Simulation summary

Sc₂Zn₂Sn (P4/mbm); r2SCAN meta-GGA; CIELAB lightness: 76; CIELAB a*: 2; CIE b*: 1; chroma in the CIE L*a*b* colour space: 2
Pd₃Sn₂Se₂ (R3̄m); r2SCAN meta-GGA; CIELAB lightness: 77; CIELAB a*: 3; CIE b*: 3; chroma in the CIE L*a*b* colour space: 5
Ba₂PdBi₃ (Pmm2); r²SCAN+rVV10; CIELAB lightness: 73; CIELAB a*: 0.00; CIE b*: 1; chroma in the CIE L*a*b* colour space: 1
Ca₃LaIr (C2/m); r2SCAN meta-GGA; CIELAB lightness: 74; CIELAB a*: 5; CIE b*: 14; chroma in the CIE L*a*b* colour space: 15
Ba₃Bi₂ThO₉ (P3̄m1); r2SCAN meta-GGA; CIELAB lightness: 39; CIELAB a*: -2; CIE b*: -12; chroma in the CIE L*a*b* colour space: 13
MgAg₁₂In₃ (P4/mmm); r2SCAN meta-GGA; CIELAB lightness: 92; CIELAB a*: 2; CIE b*: 12; chroma in the CIE L*a*b* colour space: 12
ScPd₈ (I4/mmm); r2SCAN meta-GGA; CIELAB lightness: 80; CIELAB a*: 1; CIE b*: 5; chroma in the CIE L*a*b* colour space: 5
SnAsSe₃ (P6₃mc); r²SCAN+rVV10; CIELAB lightness: 78; CIELAB a*: 0.00; CIE b*: 2; chroma in the CIE L*a*b* colour space: 2
rock salt LuSe (Fm3̄m); r2SCAN meta-GGA; CIELAB lightness: 82; CIELAB a*: 2; CIE b*: 29; chroma in the CIE L*a*b* colour space: 29
LaPdCd₂ (Cmcm); r2SCAN meta-GGA; CIELAB lightness: 81; CIELAB a*: -3; CIE b*: 4; chroma in the CIE L*a*b* colour space: 5
La₂Sc₂O₅ (Imma); r2SCAN meta-GGA; CIELAB lightness: 47; CIELAB a*: 4; CIE b*: 5; chroma in the CIE L*a*b* colour space: 6
Ba₂AgGa₃Al₄ (P4̄m2); r2SCAN meta-GGA; CIELAB lightness: 81; CIELAB a*: 0.00; CIE b*: -1; chroma in the CIE L*a*b* colour space: 1